iPrNH2 adsorbed on bare Cu(111) (molecularly adsorbed at 1.14 per nm²) was studied in r2SCAN+rVV10 (remark: this method missed its lab check), where its adsorption energy E_ads (negative = exothermic) equals -1.08 eV.
Within rev-vdW-DF2, Ni(iPr-amd)2 adsorbed on Ni/Si-terminated NiSi(111) precovered with 2.6 Si per nm² (1.54 nm² cell, iPr-amd: N,N'-diisopropylacetamidinate) (remark: this method missed its lab check on clean surfaces; the surface itself rearranges; the layer rearranges into a higher form than its reference, and a lower one may exist) is found to have an E_ads (negative if bound) of -3.38 eV.
Within HSE06 on r2SCAN geometries, an In atom (bonded to 4 O; 3.56 Å from the defect) at interstitial H (charge +1; as a hydroxyl; nearest metals Ga at 2.4 Å, Zn at 2.5 Å, Ga at 3.2 Å, In at 3.3 Å and In at 3.6 Å) in amorphous In-Ga-Zn-O (In:Ga:Zn = 1:1:2) (remark: such values missed their lab check, which had only other elements; a learned potential made the glass) is found to have a quadrupole coupling constant C_Q of ¹¹⁵In of 147 MHz.
Mg_B in free-standing monolayer h-BN was studied in r2SCAN+rVV10 (remark: depends on the cell's size; not checked against measurements), where its formation energy when neutral (from hcp Mg and α-B) equals 5.71 eV.
Within optB88-vdW//rev-vdW-DF2, SiCl2 on Ni-terminated δ-Ni2Si(100), indexed with b < a < c (remark: the same calculation in rev-vdW-DF2 missed its lab check) is found to have an E_ads (negative if bound) of -2.56 eV and a formation energy relative to HCl(g), SiH4(g) and H2(g) of -2.81 eV.
Within hybrid DFT (HSE06), an O vacancy with added H near the interface of amorphous HfO2 on amorphous In3GaZn2O8 (6.4 Å into the amorphous In3GaZn2O8 from interface 1) (remark: one site in one model; the passivant doesn't stay bonded at the defect) is found to have a net spin moment, q = +3 of 0.00 μ_B, a shortest bond distance from the H atom, to a neighbouring O, charge state +3 of 0.997 Å and an IAO charge of the H atom, charge state +3 of 0.37 e.
Within DFT (r2SCAN), a complex of an interstitial hydrogen atom and nitrogen substituting for oxygen in polar orthorhombic hafnium dioxide (space group Pca21, orthorhombic) (charge 0, at a 3-fold site of O, C1 symmetry, atom: the defect's N, with 1 H, 3 Hf and 1 O as neighbours) is found to have an on-site force constant along the stiffest axis (all other atoms fixed) of 44.4 eV/Å², a middle eigenvalue of the on-site force-constant matrix with all other atoms held fixed of 25.5 eV/Å² and a self-force constant along the softest principal axis with the rest of the lattice frozen of 14.0 eV/Å².
Within DD-PBE0, interstitial O in amorphous Ga2O3 (at a site where it rests at charge 0 as a peroxide ion, with O bonded to Ga at 1.93 Å, Ga at 2.05 Å, and O bonded to Ga at 1.85 Å, Ga at 2.02 Å, Fermi level at the conduction band minimum, against ½O2) (remark: a learned potential made the glass; not checked against measurements, and a related check on crystals missed; a single hole may be bound too weakly; one site in one model) is found to have a formation energy of the defect in the -1 charge state of -0.75 eV.
Within HSE06 on r2SCAN geometries, an In atom (bonded to 4 O and 1 H; to 5 O without the defect; 1.97 Å from the defect) at interstitial H (charge -1; as H on metal; nearest metals Zn at 1.8 Å, In at 2.0 Å, Ga at 2.8 Å, Ga at 3.1 Å and In at 3.2 Å) in amorphous InGaZnO4 (a-InGaZnO4) (remark: such values missed their lab check, which had only other elements; a learned potential made the glass; usually not the lowest form at this charge) is found to have a quadrupole coupling constant C_Q of ¹¹⁵In of -209 MHz.
TaN (tantalum mononitride) (space group P-6m2, hexagonal) (WC-type phase, hydrostatically compressed to 4 GPa, then stretched along [2-1-10], other stresses kept at their preload values, stress and strain measured from the preloaded state) was studied in DFT (r2SCAN), where its lowest normal-mode frequency of a small supercell at tensile strain ε = 20% (centre-of-mass translations omitted, negative for an unstable mode) equals 1.85 THz.
Within RPBE//rev-vdW-DF2, the reaction Nb(CH3)3Cl2(g) + 7 SiH4(g) → NbSi2(s) + 3 SiH3CH3(g) + 2 SiH3Cl(g) + 13/2 H2(g) (remark: this method missed its lab check, putting depositions too far uphill) is found to have a ΔE_elec of reaction of -3.44 eV, a reaction free energy at 200 °C with each gas at 1 bar of -5.22 eV, a reaction free energy at 300 °C with each gas at 1 bar of -5.57 eV and a reaction free energy at 400 °C with each gas at 1 bar of -5.93 eV.
Within r2SCAN ΔSCF on r2SCAN+rVV10 geometries, a Ru atom (in C10H8Ru; bonded to 10 C, and to 2 Ir of the surface) of reacted RuCp2 (split into C10H8Ru (on Ir) and 2 × H (on Ir)) on clean Ir(111) surface (0.98 nm⁻² coverage) (remark: not checked against measurements; other products may be lower; less sure for a transition metal in a compound) is found to have a core-level Ru 3d5/2 binding-energy shift (relative to Ru bonded to 10 C in gaseous RuCp2, after adding the adsorbate-free surface's work function) of 0.48 eV, an initial-state part of the Ru 3d5/2 shift (relative to Ru bonded to 10 C in gaseous RuCp2, after adding the adsorbate-free surface's work function) of 3.20 eV and a final-state (screening) part of the Ru 3d5/2 shift (relative to Ru bonded to 10 C in gaseous RuCp2, after adding the adsorbate-free surface's work function) of -2.72 eV.
L1₁-ordered PtCu was studied in PBEsol + Boltzmann transport (remark: the same calculation in r2SCAN missed its lab check), where its phonon-limited electron mean free path at 295 K along the a axis, calculated as ρλ divided by the phonon-limited resistivity equals 24.3 nm, its λ_c at 295 K, electron mean free path from (ρλ)_c/ρ_ph,c equals 32.1 nm, its a-axis electron mean free path at 295 K (current-weighted average) equals 26.3 nm and its λ_e along c (current-weighted, T = 295 K) equals 32.7 nm.
Within HSE06 on r2SCAN geometries, an O atom (bonded to 4 In at 2.15 to 2.27 Å) in amorphous In-Ga-Zn-O (In:Ga:Zn = 3:1:2) (defect-free, melt-quenched sample 3) (remark: such values missed their lab check; a learned potential made the glass) is found to have a NQCC C_Q for ¹⁷O of 3.62 MHz.
Within DFT (r2SCAN), an O atom (bonded to 4 Zn; to 5 Zn without the defect; 3.43 Å from the defect) at an O vacancy holding one H (charge +1; as H on metal; the missing O was bonded to 4 Zn; nearest metals Zn at 1.9 Å, Zn at 2.0 Å, Zn at 2.0 Å, Zn at 2.8 Å and Zn at 3.1 Å) in amorphous indium zinc oxide with an atomic In:Zn ratio of 1:5 (remark: not checked against measurements; a learned potential made the glass; without the cell's charged background, about 0.2 eV higher per unit of positive charge; with the core hole its sign may differ) is found to have an initial-state O 1s binding energy relative to the average for oxygen in the defect-free film of 0.02 eV and a defect-induced initial-state shift in the O 1s binding energy of the same atom of -0.07 eV.
an antiparallel PtSe2/SnS2 heterobilayer with AbC AcB stacking (PtSe2 on top) (site letters run upward, cations lowercase and anions uppercase, layers constrained to equal in-plane lattice constants) was studied in r2SCAN+rVV10 (remark: not checked against measurements), where its d_int (distance between the layers' facing atomic planes) equals 3.074 Å, its electrostatic potential step Δφ across the slab (vacuum above minus below) equals 41.3 mV, its interlayer shear mode of rigid layers equals 17.0 cm-1, its layer-breathing mode (LBM) frequency for rigid layers equals 28.8 cm-1 and its electron transfer from the bottom layer to the top layer equals -2.16 ×10¹² cm⁻².